First-principles data

TaNbO5 (C2)
functional: GW (G0W0 from r²SCAN)
calculated widest gap near the Fermi level: 4.202 eV
calculated gap between filled and empty levels: 4.202 eV

trigonal Sn7Ti10 (P-31m), vanadium-on-titanium substitution (14-fold site), 1 of 20 replaced
functional: SG4
density of states within about 0.4 eV of the Fermi level: 0.856 states/eV per atom

MgCu2SiTeS3 (Pmn21)
functional: DFT-PBEsol
electron effective mass: 0.21 electron masses

monoclinic Pt2IrS6 (C2/m), sheet, 2-layer
functional: r²SCAN+D3(BJ)
work function: 6.24 eV

TaW3S2Se6 (Pmm2), Cl substituting for Se (site 1 of 3), 1 in 12
functional: PET-OMat-S (machine-learned potential)
remark: doubtful: it includes the strain energy of another functional's geometry
substitution energy: 0.51 eV

trigonal W2Nb (P-3m1), (10-10)-oriented surface, 7.8 Å slab
functional: DFT-r2SCAN
work function: 3.93 eV

Si3C (P-6m2), (11-20) surface, 5.1 Å film
functional: DFT-PBEsol
remark: doubtful
density of states within about 0.2 eV of the Fermi level: 0.367 states/eV per atom

Ta7NbC8 (P2/m), neutral Ta vacancy (site 3 of 5), 32-atom cell
functional: DFT-r2SCAN
density of states within about 0.4 eV of the Fermi level: 0.279 states/eV per atom

tetragonal GaRuMg (I4mm), (1 1 0)-oriented surface, 6.7 Å slab
functional: DFT-PBEsol
work function: 4.22 eV

hexagonal SnAuZr4C2 (P-6m2), neutral carbon vacancy, 32-atom supercell, referenced to the pure elements
functional: r²SCAN+SOC
remark: doubtful: it includes the strain energy of another functional's geometry
formation energy: 2.93 eV

trigonal HgCdSSe (P3m1)
functional: LAK
hole mass (harmonic mean over directions): 0.160 m_e

PdZn5 (P-62m), (10-10) surface, 8.2 Å film
functional: DFT-HSE06
calculated band gap: 0.00 eV

ScTi3In3 (P63/m), (0001) surface, 9.4 Å film
functional: HISS
calculated band gap: 0.00 eV

tetragonal Co2CrTi (P4/mmm), neutral titanium-on-cobalt antisite, 32-atom supercell, referenced to the pure elements
functional: DFT-r2SCAN
remark: doubtful
formation energy: 1.51 eV

trigonal Bi2AgPt (P-3m1), (10-10)-oriented surface, 11.5 Å slab
functional: r²SCAN+SOC
surface energy: 0.56 J/m²

monoclinic Zn2Cd2S3Se (Cm)
functional: MACE-MPA-0 (machine-learned potential)
elastic Debye temperature: 246.1 K

tetragonal AgPtY2 (P4/mmm), neutral yttrium-on-platinum antisite, simulation box of 32 atoms
functional: DFT-PBEsol
density of states within about 0.4 eV of the Fermi level: 0.749 states/eV per atom

cubic IrO2 (Pa-3), cadmium-on-iridium substitution, doped with 6.25% cadmium
functional: r²SCAN+SOC
density of states within about 0.4 eV of the Fermi level: 0.566 states/eV per atom

Hf5TiC6 (P-3m1), Sc substituting for Hf (site 3 of 3), 1 in 20
functional: DFT-PBEsol
density of states within about 0.4 eV of the Fermi level: 0.162 states/eV per atom

tetragonal Cd7Se6Te (I-4m2)
functional: HISS
calculated widest gap near the Fermi level: 1.649 eV
calculated gap between filled and empty levels: 1.649 eV

rhombohedral Sn2Pd4ScMg (R-3m)
functional: r²SCAN+SOC
density of states within about 0.4 eV of the Fermi level: 0.405 states/eV per atom

Pd3NiSb8 (R-3), neutral Sb interstitial, 24-atom cell, from the pure elements
functional: DFT-PBEsol
remark: doubtful: the cell, or its vacuum, may be too small for this result
formation energy: 2.67 eV

epsilon-Ti2N (P4_2/mnm), cerium-on-titanium substitution, doped with 6.25% cerium
functional: PBEsol+SOC
density of states within about 0.4 eV of the Fermi level: 0.706 states/eV per atom

monoclinic Al3LaO6 (C2/c), strontium-on-lanthanum substitution, 1 of 4 replaced
functional: DFT-r2SCAN
substitution energy: 4.05 eV

HfZr3CN3 (P4mm), (110) surface, 4.6 Å film
functional: HISS
density of states within about 0.2 eV of the Fermi level: 0.325 states/eV per atom

trigonal Nb4Ba5O15 (P-3m1), lithium-on-niobium substitution (3-fold site), 1 of 4 replaced
functional: DFT-r2SCAN
remark: doubtful: a label or description may not fit the structure that was computed
mean distance from the doped site to its 3 nearest neighbours: 1.900 Å

Y3Sc2SiTe5 (C2/m)
functional: DFT-PBEsol
formation energy: -1.26 eV per atom

tetragonal ZnAgSc4 (P4/mmm)
functional: PET-OMat-S (machine-learned potential)
bulk modulus: 64 GPa

tetragonal GaCuPd6 (P4/mmm), neutral palladium-on-gallium antisite, simulation box of 32 atoms
functional: DFT-HSE06
density of states within about 0.4 eV of the Fermi level: 0.681 states/eV per atom

tetragonal MoSc2Si2 (P4/mbm), niobium-on-scandium substitution, 1 of 12 replaced
functional: DFT-HSE06
density of states within about 0.4 eV of the Fermi level: 0.412 states/eV per atom

La4In3 (R-3), (10-10) surface, 8.4 Å film
functional: DFT (LDA)
remark: doubtful: it includes the strain energy of another functional's geometry
surface energy: 0.92 J/m²

monoclinic Cd4Mg2S4TeSe (Cm)
functional: DFT-r2SCAN
mean distance from Te to its 4 nearest neighbours: 2.770 Å
mean distance from Se to its 4 nearest neighbours: 2.620 Å